DFT results

When the reaction BH3(g) → BH2* + H* (dissociative adsorption) at the two atoms of the upper terrace's last dimer (bare Si and bare Si) on clean vicinal Si(001)-2×1 with rebonded SB steps (periodic surface cell, 4.73 nm²) is calculated with r²SCAN+rVV10 (remark: the steps were kept buckled, though a level form with spins is lower in some methods), the formed B-Si bond length in the final state (FS) is 1.95 angstrom and the formed H-Si bond length in the final state (FS) is 1.50 angstrom.